Simulation summary

| compound | symmetry | system | observed | functional | remark | result |
|---|---|---|---|---|---|---|
| Ga2 Ge1 Te1 | I-42d, tetragonal | - | - | DFT (PBEsol) | - | V/N 26.3 A^3/atom |
| Ga1 Li1 Se3 Zn1 | Cm, monoclinic | - | - | r²SCAN+rVV10 | - | density 4.62 g/cm³; formation energy ΔE<sub>cp</sub> relative to the most competing phases 17 meV/atom; crystal binding energy relative to isolated atoms 3.36 eV/atom |
| zircon-type neodymium chromate(V) | - | - | - | r2SCAN meta-GGA | - | density 5.02 g/cm³; formation energy ΔE<sub>cp</sub> relative to the most competing phases -12 meV/atom |
| Al1 Hf1 Mo1(021) slab | Cmcm, orthorhombic | - | - | r2SCAN meta-GGA | - | specific surface energy 2.32 J m-2 |
| Ce4 S12 Si3(11-20) slab | R3c, rhombohedral | - | - | r2SCAN meta-GGA | - | adsorption energy of intact H<sub>2</sub> (r²SCAN) -0.15 eV |
| Nb1 Ta1 Tc2(110) slab | Fm-3m, cubic | - | - | r2SCAN meta-GGA | - | electron work function 4.61 eV |
| V5Ge | Cmmm | - | - | r2SCAN meta-GGA | - | formation energy -0.22 eV/atom |
| chalcopyrite silver indium disulfide | I-42d, tetragonal | - | bulk modulus = 54.1 GPa (chalcopyrite) | r2SCAN meta-GGA | - | K<sub>0</sub> 59 GPa |
| nitryl tetranitratoaurate(001) slab | P2<sub>1</sub>/c, monoclinic | - | - | r²SCAN+rVV10 | - | specific surface energy 0.21 J m-2 |
| Al1 B2 Bi1 O6 | C2, monoclinic | - | - | HSEsol | - | calculated smallest direct band-gap energy E<sub>g</sub>,dir 5.98 eV; calculated band-gap energy (incl. SOC) 5.25 eV; density 4.27 g/cm³; formation energy ΔE<sub>cp</sub> relative to the most competing phases 52 meV/atom |
| nickel monophosphide | Cmc2<sub>1</sub>, orthorhombic | - | - | r2SCAN meta-GGA | - | density 6.08 g/cm³; formation energy ΔE<sub>cp</sub> relative to the most competing phases 45 meV/atom; crystal binding energy relative to isolated atoms 4.45 eV/atom; density of states at the Fermi level 0.37 per eV per atom |
| Ir1 Si2 | Fm-3m, cubic | - | - | r2SCAN meta-GGA | - | contribution of {100} to the surface area of the equilibrium crystal shape (ECS) 0.0 % |
| Al4 Lu2 Rh1 Si2 | I4/mmm, tetragonal | - | - | r2SCAN meta-GGA | - | K<sub>0</sub> 105 GPa |
| O6 Ti1 V3 | R3, rhombohedral | neutral vacant oxygen site (Va<sub>O</sub>), O-rich | - | r2SCAN meta-GGA | - | formation energy 5.93 eV |
| Pb3TiO5 | P21 | Na on Pb's site | - | the study of a defect (r²SCAN, against HSE06's band edges, with one trapped carrier's self-interaction removed) | - | defect formation energy at mid-gap under the most favorable growth conditions 0.20 eV |
| Ga1 O6 Sm3 | Cmc2<sub>1</sub>, orthorhombic | - | - | r²SCAN+rVV10 | 4f moments left out | net spin moment 0.00 μ_B/atom |